Computed values

Q: What does PBEsol give for Fe6PtPd (space group Fm-3m)?
A: The density of states within about 0.2 eV of the Fermi level is 1.101 states/eV per atom, the spin polarisation near the Fermi level is -57.84 %, the shear modulus (Hill average) is 45.15 GPa, the Young's modulus (Hill average) is 124.9 GPa, the elastic constant C11 is 198.9 GPa and the elastic constant C12 is 167.2 GPa.